Simulation summary

1. Eu(BH₄)₃ (space group Fm3̄c): DFT-r2SCAN max. atomic-sphere spin moment ms 6.03 Bohr magnetons, mean spin-splitting energy over the uppermost 1 eV of the occupied bands 0.017 eV, average spin splitting in the lowest 1 eV of unoccupied states 0.002 eV
2. Mg₃TiTa₃N₈ (space group R3̄m): DFT-r2SCAN magnitude of CQ(Ti) 5.25 MHz, maximum titanium nuclear quadrupole resonance (NQR) frequency 1.12 MHz, Vzz at the Ta nucleus 13.5 ×10²¹ V/m², Ta quadrupolar asymmetry parameter ηQ 0.43, magnitude of CQ(Ta) 1031 MHz, maximum tantalum nuclear quadrupole resonance (NQR) frequency 217 MHz